Simulation summary

Calculations on Ni4O5 in I4/m with r²SCAN yield a net magnetic moment of 0.00 μB/atom.
With HSE, we obtain for BaNbO2N in P4mm a net magnetic moment of 0.00 μB/atom.
Calculations on Co4Be17Al3 in R3m with r²SCAN (remark: the magnetic order is undecided) yield a net magnetic moment of 0.00 μB/atom.
With r²SCAN, we obtain for BaPt2Cu in R-3m a net magnetic moment of 0.00 μB/atom.
Calculations on Li2Zr7S9 in P-3m1 with r²SCAN yield a net magnetic moment of 0.00 μB/atom.
Calculations on As3Te4 in R-3m with vdW-DF-cx yield a net magnetic moment of 0.00 μB/atom.
Calculations on Cu8AlGe in P21 with r²SCAN yield a net magnetic moment of 0.00 μB/atom.
With r2SCAN+rVV10, we obtain for Sr3SnI2 in Immm a net magnetic moment of 0.00 μB/atom.
Calculations on ordered GaGeSe0.5S0.5 in P3m1 with r2SCAN+D4 yield a net magnetic moment of 0.00 μB/atom.
With HSE, we obtain for GeB2O5 in C2 a net magnetic moment of 0.00 μB/atom.
With r2SCAN+rVV10, we obtain for Ba4Pd3Cu3 in R3m a net magnetic moment of 0.00 μB/atom.
Calculations on IrZnIn2 in P42/mnm with r²SCAN yield a net magnetic moment of 0.00 μB/atom.
Calculations on PtTe in R-3m with r2SCAN+rVV10 yield a net magnetic moment of 0.00 μB/atom.
With r2SCAN+rVV10, we obtain for In2Se3 (diindium triselenide) in P63mc a net magnetic moment of 0.00 μB/atom.
With r²SCAN, we obtain for Fe3Ni2Pd6Si2 in I-43m a net magnetic moment of 0.86 μB/atom.
Calculations on ordered BeSe0.5S0.5 in P-4m2 with HSE yield a net magnetic moment of 0.00 μB/atom.
With HSE, we obtain for K6Mg3As4S12 in P-43m a net magnetic moment of 0.00 μB/atom.
Calculations on zinc blende magnesium selenide in F-43m with r2SCAN+rVV10 yield a net magnetic moment of 0.00 μB/atom.
With r²SCAN, we obtain for Cu4Cd2Zn in R-3 a net magnetic moment of 0.00 μB/atom.
Calculations on cubic pyrochlore cadmium niobate with r2SCANh yield a net magnetic moment of 0.00 μB/atom.
Calculations on GeOF2 in C2/c with HSE yield a net magnetic moment of 0.00 μB/atom.
Calculations on PtTe4 in P4/m with r2SCAN+rVV10 yield a net magnetic moment of 0.00 μB/atom.
Calculations on Y2NF2 in P-3m1 with r2SCAN+D4 yield a net magnetic moment of 0.00 μB/atom.
With HSE, we obtain for scrutinyite (lead(IV) oxide) a net magnetic moment of 0.00 μB/atom.
Calculations on La3Tl in Pm-3m with r2SCAN+rVV10 (remark: the magnetic order is undecided) yield a net magnetic moment of 0.23 μB/atom.
Calculations on LaNiH4 in Cmcm with r²SCAN yield a net magnetic moment of 0.00 μB/atom.
Calculations on Ca3MgPd3 in Cmcm with GGA-PBEsol yield a net magnetic moment of 0.00 μB/atom.
Calculations on Sr2YIrO6 in P21/c with r²SCAN yield a net magnetic moment of 0.20 μB/atom.
With r2SCAN+rVV10, we obtain for Ag2In2SeS3 in C2 a net magnetic moment of 0.00 μB/atom.
With HSE, we obtain for LiAgTiO3 in C2/m a net magnetic moment of 0.00 μB/atom.
Calculations on K2CdSnTeSeS2 in Cm with HSE yield a net magnetic moment of 0.00 μB/atom.
With r2SCAN+U, we obtain for BeCoCr4O8 in F-43m a net magnetic moment of 0.00 μB/atom.